Crystal  Symmetry  Functional  Remark  Result
Co5NiAl2  I4/mmm  r²SCAN+rVV10  -  formation energy -0.2 eV per atom
Mg3CdGe8  R-3m  mBEEF  doubtful: it includes the strain energy of another functional's geometry  formation energy 0.1 eV per atom
CrMoPt8  P4/m  PBEsol+DMFT  -  max. long-lived d moment (PM state) 2.976 Bohr magnetons; maximum equal-time d-shell moment 3.399 Bohr magnetons
Pd5InSb  P4/mmm  WC  -  atomic volume 17 Å³/atom